Q: What does r2SCAN+rVV10 give for a neutral native chlorine interstitial (Cl(i)) in WCl4 [#12] (supercell size: 40 atoms, chemical potential limit: Cl-rich)?
A: The energy of formation is 1.0 eV.

Q: What does vdW-DF-cx give for a neutral gallium-on-aluminum antisite (Ga(Al)) in ordered Mg3Ga0.5Al0.5 [#123] (64-site supercell, all Δμ = 0 relative to the elemental phases) (remark: doubtful: it includes the strain energy of another functional's geometry)?
A: The energy of formation is -0.4 eV.

Q: What does r2SCAN meta-GGA give for a neutral native hafnium interstitial (Hf(i)) in ordered BaHf0.5Zr0.5O3 [#225] (40-site supercell, all Δμ = 0 relative to the elemental phases) (remark: doubtful: two programs disagree under PBEsol)?
A: The energy of formation is 8.3 eV.

Task: estimate the r2SCAN meta-GGA result for a neutral Pd vacancy in Pd3Te2 [R32] (35-atom cell, Pd-rich).
Answer: energy of formation 1.0 eV

Q: What does r2SCAN meta-GGA give for a neutral carbon-on-nitrogen antisite (C(N)) (site 3 of 3) in Hf4Zr2CN5 [#12] (36-site supercell, all Δμ = 0 relative to the elemental phases)?
A: The energy of formation is 1.3 eV.

Q: What does r2SCAN meta-GGA give for a neutral native phosphorus interstitial (P(i)) in ordered In0.2Ga0.8P0.6As0.4 [#119] (30-site supercell, all Δμ = 0 relative to the elemental phases)?
A: The energy of formation is 3.4 eV.

Q: What does DFT (PBEsol) give for a neutral cobalt-on-aluminum antisite (Co(Al)) in Co2CuAl2 [#139] (25-site supercell, all Δμ = 0 relative to the elemental phases)?
A: The energy of formation is 0.9 eV.

Task: estimate the vdW-DF-cx result for neutral oxygen at an interstitial site (O(i)) in BaGa2Si2 [#63] (30-site supercell, all Δμ = 0 relative to the elemental phases) (remark: doubtful: it includes the strain energy of another functional's geometry).
Answer: energy of formation -3.5 eV

Task: estimate the r2SCAN meta-GGA result for a neutral vacant carbon site (Va(C)) (site 2 of 3) in Hf4VC5 [#166] (30-site supercell, all Δμ = 0 relative to the elemental phases).
Answer: energy of formation -0.1 eV

Q: What does DFT-LDA give for neutral hydrogen at an interstitial site (H(i)) in CaMgSb2 [#59] (32-site supercell, all Δμ = 0 relative to the elemental phases) (remark: doubtful: it includes the strain energy of another functional's geometry)?
A: The energy of formation is 0.4 eV.

Q: What does r2SCAN+rVV10 give for a neutral K interstitial in TlSe-type KInS2 [I4/mcm] (32-atom cell, from the pure elements)?
A: The energy of formation is 2.4 eV.

Q: What does AM05 give for a neutral selenium-on-sulfur antisite (Se(S)) in Y2SSe2 [#71] (35-site supercell, all Δμ = 0 relative to the elemental phases) (remark: doubtful: it includes the strain energy of another functional's geometry)?
A: The energy of formation is 0.2 eV.

Task: estimate the PET-OMAD-S+D3(BJ) (machine-learned potential) result for a neutral native selenium interstitial (Se(i)) in ordered GaTe0.125Se0.625S0.25 [#156] (48-site supercell, all Δμ = 0 relative to the elemental phases) (remark: doubtful).
Answer: energy of formation 1.0 eV

Task: estimate the PET-OMAD-S (machine-learned potential) result for a neutral niobium-on-titanium antisite (Nb(Ti)) (site 2 of 2) in Ti2HfNb2C5 [#160] (40-site supercell, all Δμ = 0 relative to the elemental phases).
Answer: energy of formation 0.4 eV

Task: estimate the PET-OMat-S (machine-learned potential) result for a neutral vacant sulfur site (Va(S)) (site 6 of 9) in TaW4S9Te [#160] (45-site supercell, all Δμ = 0 relative to the elemental phases) (remark: doubtful: it includes the strain energy of another functional's geometry).
Answer: energy of formation 3.0 eV

Q: What does PET-MAD-S 1.6 (machine-learned potential) give for a neutral Rh vacancy in PdRh2S4 [I41/amd] (28-atom cell, from the pure elements)?
A: The energy of formation is 3.4 eV.

Q: What does HSE06 hybrid DFT give for a neutral Ga-on-In antisite (site 2 of 5) in In5GaP2As4 [P3m1] (36-atom cell, from the pure elements) (remark: doubtful: it includes the strain energy of another functional's geometry)?
A: The energy of formation is -0.2 eV.

Q: What does HSE06 hybrid DFT give for a neutral vacant iron site (Va(Fe)) in DyFe4Cu3O12 [#204] (40-site supercell, all Δμ = 0 relative to the elemental phases) (remark: doubtful: it includes the strain energy of another functional's geometry)?
A: The energy of formation is 3.5 eV.

Task: estimate the r2SCAN+D3(BJ)-ATM+SOC result for a neutral vacant antimony site (Va(Sb)) (site 1 of 4) in Al6NAsSb4 [#5] (36-site supercell, all Δμ = 0 relative to the elemental phases) (remark: doubtful: it includes the strain energy of another functional's geometry).
Answer: energy of formation 2.5 eV

Q: What does r2SCAN meta-GGA give for a neutral vacant selenium site (Va(Se)) (next to 4 Zn) in ordered Cd0.25Zn0.75Se0.5Te0.5 [#160] (32-site supercell, all Δμ = 0 relative to the elemental phases)?
A: The energy of formation is 3.6 eV.

Q: What does r2SCAN meta-GGA give for a neutral chromium-on-magnesium antisite (Cr(Mg)) (next to 1 Cr, 1 Ga and 10 Mg) in Mg14CrGa [#187] (32-site supercell, all Δμ = 0 relative to the elemental phases)?
A: The energy of formation is 0.7 eV.

Q: What does HSE06 hybrid DFT give for a neutral vacant silver site (Va(Ag)) in NiAgS4 [#13] (24-site supercell, all Δμ = 0 relative to the elemental phases) (remark: doubtful: it includes the strain energy of another functional's geometry)?
A: The energy of formation is 0.9 eV.

Task: estimate the r2SCAN+D4 result for neutral oxygen at an interstitial site (O(i)) in Al3PSb2 [#6] (48-site supercell, all Δμ = 0 relative to the elemental phases) (remark: doubtful: it includes the strain energy of another functional's geometry).
Answer: energy of formation -2.9 eV

Task: estimate the r2SCAN meta-GGA result for a neutral vacant hafnium site (Va(Hf)) (site 3 of 3) in Hf5In3 [#65] (supercell size: 32 atoms, chemical potential limit: Hf-rich).
Answer: energy of formation 1.8 eV